Computed values

An oxygen monovacancy (V(O)) in scheelite-type strontium molybdate(VI) was studied in DD-RSH-CAM (remark: further charges may be stable), where its transition level above valence band (+2/+1) equals 3.29 eV, its transition level below conduction band (+2/+1) equals 3.73 eV, its transition level above valence band (+1/0) equals 4.62 eV and its transition level below conduction band (+1/0) equals 2.40 eV.

Within HSE06, a niobium atom occupying a zirconium lattice site (Nb(Zr)) in Zr3O3N2 in Cm, #8 (site 2a at 0.67 0 0.19) is found to have a transition level above valence band (+1/0) of 3.05 eV, a transition level below conduction band (+1/0) of 0.83 eV, a transition level above valence band (0/-1) of 3.44 eV and a transition level below conduction band (0/-1) of 0.44 eV.

A lead atom occupying a bismuth lattice site (Pb(Bi)) in monoclinic bismuth scandium oxide was studied in r2SCAN with HSE06 band edges, where its transition level above valence band (+1/-1) equals 1.21 eV and its transition level below conduction band (+1/-1) equals 2.68 eV.

Within HSE06, Sc on Si's site in α-Si3N4 in P31c (site 6c at 0.08 0.51 0) is found to have a transition level above valence band (+1/-1) of 0.91 eV and a transition level below conduction band (+1/-1) of 5.23 eV.

F on Se's site in AgInP2Se6 in P-31c was studied in HSE06, where its transition level above valence band (+1/-1) equals 0.96 eV and its transition level below conduction band (+1/-1) equals 0.49 eV.

Within HSE06, an aluminum atom occupying a titanium lattice site (Al(Ti)) in LiNbO3-type zinc metatitanate is found to have a transition level above valence band (+1/-1) of 0.69 eV and a transition level below conduction band (+1/-1) of 3.88 eV.

A cadmium atom occupying an aluminum lattice site (Cd(Al)) in wurtzite aluminium nitride was studied in HSE06, where its transition level above valence band (+1/0) equals 0.37 eV, its transition level below conduction band (+1/0) equals 5.23 eV, its transition level above valence band (0/-1) equals 1.00 eV and its transition level below conduction band (0/-1) equals 4.60 eV.

A niobium atom occupying a titanium lattice site (Nb(Ti)) in α-titanium nitride iodide in Pmmn, #59 was studied in r2SCAN+rVV10 with HSE06 band edges, where its transition level above valence band (+1/0) equals 0.54 eV and its transition level below conduction band (+1/0) equals 0.01 eV.

Within r2SCAN with HSE06 band edges, P on Ta's site in B-Ta2O5 in C2/c is found to have a transition level above valence band (+2/0) of 1.29 eV, a transition level below conduction band (+2/0) of 3.40 eV, a transition level above valence band (0/-2) of 3.81 eV and a transition level below conduction band (0/-2) of 0.88 eV.

Within HSE06, Cl on C's site next to vanadium (V, which isn't a vacancy) on Si's site in 4H-SiC in P63mc is found to have a transition level above valence band (+3/+2) of 0.63 eV, a transition level below conduction band (+3/+2) of 2.51 eV, a transition level above valence band (+2/+1) of 2.23 eV, a transition level below conduction band (+2/+1) of 0.91 eV, a transition level above valence band (+1/0) of 2.66 eV and a transition level below conduction band (+1/0) of 0.48 eV.

C on As's site in BaMg5As4 in P-3m1 (site 2d at 1/3 2/3 0.39) was studied in r2SCAN with HSE06 band edges, where its transition level above valence band (0/-1) equals 0.01 eV and its transition level below conduction band (0/-1) equals 1.37 eV.

A molybdenum atom occupying a vanadium lattice site (Mo(V)) in IrV3O9 in C2/c, #15 (site 4e at 0 0.47 0.25) was studied in DD-RSH-CAM (remark: further charges may be stable), where its transition level above valence band (+1/0) equals 0.88 eV and its transition level below conduction band (+1/0) equals 1.60 eV.